Simulation summary

According to LAK on r²SCAN geometries, a Zn atom (neighbours O at 1.89, 1.96 and 1.97 Å; H at 1.73 Å; nearest metal In at 2.98 Å; 1.73 Å from the defect) at interstitial H (charge -1; as H on metal; nearest metals Zn at 1.7 Å, In at 2.1 Å, In at 2.2 Å, In at 3.0 Å and In at 3.0 Å) in amorphous oxide of In and Zn in the atomic ratio 2:1 (remark: such values missed their lab check; a learned potential made the glass; usually not the lowest form at this charge) has a ⁶⁷Zn NMR quadrupolar coupling parameter C_Q of 20.8 MHz and a ηQ of 0.48. At the LAK on r²SCAN geometries level, a Zn atom (bonded to 5 O; 3.28 Å from the defect) at an O vacancy holding two H (charge 0; as two H on metals; the missing O was bonded to 1 Ga and 3 Zn; nearest metals Ga at 1.6 Å, Zn at 2.1 Å, Zn at 2.2 Å, Zn at 2.7 Å and Zn at 3.4 Å) in amorphous In-Ga-Zn oxide (In:Ga:Zn = 1:3:6) (remark: such values missed their lab check; a learned potential made the glass) shows a ⁶⁷Zn NMR quadrupolar coupling parameter C_Q of 34.5 MHz. At the LAK on r²SCAN geometries level, a Zn atom (neighbours O at 1.81, 1.88 and 1.98 Å; nearest metal In at 2.94 Å; 2.48 Å from the defect) at an O vacancy (charge +2; the missing O was bonded to 2 In and 1 Zn; nearest metals In at 2.4 Å, Zn at 2.5 Å, In at 2.6 Å, In at 3.3 Å and In at 3.6 Å) in amorphous indium gallium zinc oxide with an atomic ratio of In:Ga:Zn = 10:1:1 (remark: such values missed their lab check; a learned potential made the glass; the structure isn't a minimum in HSE06; includes a lasting rearrangement of the glass) shows a ⁶⁷Zn NMR quadrupolar coupling parameter C_Q of 50.5 MHz and a ηQ of 0.73. At the r2SCAN level, a Zn atom (bonded to 4 O; 2.35 Å from the defect) at interstitial H (charge -1; as H on metal; nearest metals In at 1.8 Å, In at 2.1 Å, Zn at 2.2 Å, Zn at 2.4 Å and Zn at 3.2 Å) in amorphous indium gallium zinc oxide with an atomic ratio of In:Ga:Zn = 1:1:4 (remark: such values missed their lab check; a learned potential made the glass; usually not the lowest form at this charge) shows a ⁶⁷Zn NMR quadrupolar coupling parameter C_Q of -18.6 MHz and a ηQ of 0.73. According to HSE06 on r²SCAN geometries, a Zn atom (bonded to 4 O; 2.79 Å from the defect) at interstitial H (charge -1; as H on metal; nearest metals Zn at 1.8 Å, Zn at 1.8 Å, Zn at 2.6 Å, Zn at 2.8 Å and Zn at 2.8 Å) in amorphous oxide of Ga and Zn in the atomic ratio 1:5 (remark: such values missed their lab check; a learned potential made the glass; usually not the lowest form at this charge) has a ⁶⁷Zn NMR quadrupolar coupling parameter C_Q of -23.6 MHz. At the LAK on r²SCAN geometries level, a Zn atom (bonded to 4 O at 1.89 to 2.08 Å) (the lower in coupling of 2 such) in amorphous oxide of In and Zn in the atomic ratio 1:3 (non-defective cell, melt-quench realization 6) (remark: such values missed their lab check; a learned potential made the glass) shows a ⁶⁷Zn NMR quadrupolar coupling parameter C_Q of -24.4 MHz. According to HSE06 on r²SCAN geometries, a Zn atom (bonded to 3 O; to 4 O without the defect; 1.89 Å from the defect) at an O vacancy (charge 0; the missing O was bonded to 3 In and 1 Zn; nearest metals Zn at 1.9 Å, In at 1.9 Å, In at 2.1 Å, In at 2.3 Å and Ga at 3.3 Å) in amorphous indium gallium zinc oxide with an atomic ratio of In:Ga:Zn = 2:1:3 (remark: such values missed their lab check; a learned potential made the glass) has a ⁶⁷Zn NMR quadrupolar coupling parameter C_Q of 20.1 MHz. According to LAK on r²SCAN geometries, a Zn atom (bonded to 4 O at 1.91 to 2.06 Å) in amorphous indium gallium zinc oxide with an atomic ratio of In:Ga:Zn = 4:1:1 (non-defective cell, melt-quench realization 6) (remark: such values missed their lab check; a learned potential made the glass) has a ⁶⁷Zn NMR quadrupolar coupling parameter C_Q of -19.0 MHz. According to LAK on r²SCAN geometries, a Zn atom (bonded to 4 O; 3.09 Å from the defect) at interstitial H (charge +1; as a hydroxyl; nearest metals Zn at 2.2 Å, Zn at 2.3 Å, Zn at 2.5 Å, Zn at 2.8 Å and Zn at 2.9 Å) in amorphous oxide of In and Zn in the atomic ratio 1:5 (remark: such values missed their lab check; a learned potential made the glass) has a ⁶⁷Zn NMR quadrupolar coupling parameter C_Q of 23.0 MHz. According to LAK on r²SCAN geometries, a Zn atom (bonded to 5 O; 3.17 Å from the defect) at an O vacancy (charge 0; the missing O was bonded to 1 In and 2 Ga; nearest metals Ga at 1.6 Å, Ga at 1.8 Å, In at 2.5 Å, Ga at 3.0 Å and Zn at 3.2 Å) in amorphous In-Ga-Zn oxide (In:Ga:Zn = 1:3:2) (remark: such values missed their lab check; a learned potential made the glass) has a ⁶⁷Zn NMR quadrupolar coupling parameter C_Q of 21.1 MHz. At the r²SCAN with semicore states level, a Zn atom (bonded to 5 O at 1.94 to 2.25 Å) in amorphous oxide of In and Zn in the atomic ratio 5:1 (non-defective cell, melt-quench realization 5) (remark: such values missed their lab check; a learned potential made the glass) shows a ⁶⁷Zn NMR quadrupolar coupling parameter C_Q of -22.0 MHz. According to HSE06 on r²SCAN geometries, a Zn atom (bonded to 4 O; to 5 O without the defect; 3.76 Å from the defect) at an O vacancy holding one H (charge -1; as H on metal; the missing O was bonded to 1 Ga and 3 Zn; nearest metals Zn at 1.3 Å, Ga at 1.7 Å, Zn at 2.0 Å, Zn at 2.1 Å and Zn at 3.2 Å) in amorphous oxide of Ga and Zn in the atomic ratio 1:2 (remark: such values missed their lab check; a learned potential made the glass; it may ionize in a larger cell; metals trap two of the electrons, and in HSE06 such forms are almost never as stable as charge +1) has a ⁶⁷Zn NMR quadrupolar coupling parameter C_Q of -34.5 MHz. At the LAK on r²SCAN geometries level, a Zn atom (bonded to 5 O at 2.04 to 2.35 Å) in amorphous In-Zn oxide (In:Zn = 1:2) (defect-free, quenched sample 5) (remark: such values missed their lab check; a learned potential made the glass) shows a ⁶⁷Zn NMR quadrupolar coupling parameter C_Q of -16.6 MHz. According to LAK on r²SCAN geometries, a Zn atom (bonded to 4 O; 3.50 Å from the defect) at interstitial H (charge -1; as H on metal; nearest metals Zn at 1.6 Å, Zn at 2.0 Å, Zn at 3.2 Å, Ga at 3.2 Å and Zn at 3.5 Å) in amorphous oxide of Ga and Zn in the atomic ratio 1:1 (remark: such values missed their lab check; a learned potential made the glass; usually not the lowest form at this charge) has a ⁶⁷Zn NMR quadrupolar coupling parameter C_Q of 29.5 MHz. At the r2SCAN level, a Zn atom (bonded to 4 O; 3.00 Å from the defect) at interstitial H (charge -1; as H on metal; nearest metals Zn at 1.6 Å, Ga at 1.7 Å, Zn at 3.0 Å, Ga at 3.2 Å and In at 3.3 Å) in amorphous InGaZnO4 (cooled at 3 K/ps) (remark: such values missed their lab check; a learned potential made the glass; usually not the lowest form at this charge) shows a ⁶⁷Zn NMR quadrupolar coupling parameter C_Q of 26.7 MHz and a ηQ of 0.57. At the HSE06 on r²SCAN geometries level, a Zn atom (bonded to 4 O; 3.57 Å from the defect) at an O vacancy holding two H (charge 0; as one H on metal and a hydroxyl; the missing O was bonded to 2 In and 1 Ga; nearest metals Ga at 1.9 Å, In at 2.3 Å, In at 2.5 Å, Zn at 3.2 Å and Zn at 3.8 Å) in amorphous indium gallium zinc oxide with an atomic ratio of In:Ga:Zn = 5:1:6 (remark: such values missed their lab check; a learned potential made the glass; it may ionize in a larger cell) shows a ⁶⁷Zn NMR quadrupolar coupling parameter C_Q of -20.0 MHz.